DFT (PBEsol) run on (001) TiMoN2O2 surface (C2/m, No. 12), 18.9 Å film finished: E_vac − E_VBM = 6.4 eV
SevenNet-l3i5 (machine-learned potential) run on Mo2C (Pbcn), (010) surface, 12.1 Å film finished: surface energy per unit area = 3.2 J m⁻²
PBE+D3(BJ) run on TaMoS4 (P-6m2, No. 187), Cl-on-S substitution (Cl_{S}) (next to 3 Mo), 1 in 16 finished: lattice constant a = 3.228 Å, unit-cell edge length c = 11.89 Å, mean dopant-site bond length (CN = 3) = 2.481 Å, volume change per atom = -0.892 %
DFT (PBEsol) run on (100) CeNi2B2C surface (I4/mmm, No. 139), 5.4 Å film finished: mean nearest-neighbour (NN) spacing = 1.830 Å, slab thickness between the outermost nuclei = 3.734 Å, shortest interatomic distance = 1.460 Å
r2SCAN meta-GGA run on Mg3NiF8 (P2/m, No. 10), neutral F vacancy (V_{F}) (site 3 of 4), 24-atom cell finished: net μ_spin per cell = 3 Bohr magnetons, maximum atom-resolved spin moment = 1.504 Bohr magnetons
DFT (PBEsol) run on (100) MgZnHgTe3 surface (Imm2, No. 44), 11.2 Å film finished: EA = 4.0 eV
DFT (PBEsol) run on GeSe, sheet finished: E_vac − E_VBM = 4.3 eV
DFT (PBE) run on L12 AuCu3 (Pm-3m), (111) surface, 4.3 Å film (remark: doubtful: it includes the strain energy of another functional's geometry) finished: surface energy per unit area = 1.0 J m⁻²